First-principles data

Y4RuAl12 intermetallic [No. 229] | r2SCAN meta-GGA (remark: metallic, and in good metals electrons carry most of the heat) | ratio of bulk to shear moduli (K/G) 1.52 | longitudinal elastic wave velocity (vl) 6.45 km s⁻¹ | transverse sound velocity 3.82 km s⁻¹ | average speed of sound 4.23 km s⁻¹ | Debye temperature 474 K | glass limit of κ_lat 1.1 W/mK
Fe2Ni8Al [C2/m] | r2SCAN meta-GGA (remark: metallic, and in good metals electrons carry most of the heat) | ratio of bulk to shear moduli (K/G) 2.26 | longitudinal elastic wave velocity (vl) 6.15 km s⁻¹ | transverse sound velocity 3.25 km s⁻¹ | average speed of sound 3.63 km s⁻¹ | Debye temperature 487 K | glass limit of κ_lat 1.4 W/mK
indium bismuth telluride In3BiTe [No. 11] | r2SCAN+rVV10 (remark: metallic, and in good metals electrons carry most of the heat) | ratio of bulk to shear moduli (K/G) 1.47 | longitudinal elastic wave velocity (vl) 2.49 km s⁻¹ | transverse sound velocity 1.49 km s⁻¹ | average speed of sound 1.65 km s⁻¹ | Debye temperature 155 K | glass limit of κ_lat 0.30 W/mK
CsTi(C2O4)2·5H2O [No. 11] | r2SCAN+U+rVV10 | ratio of bulk to shear moduli (K/G) 2.02 | longitudinal elastic wave velocity (vl) 4.49 km s⁻¹ | transverse sound velocity 2.45 km s⁻¹ | average speed of sound 2.73 km s⁻¹ | Debye temperature 381 K | glass limit of κ_lat 1.1 W/mK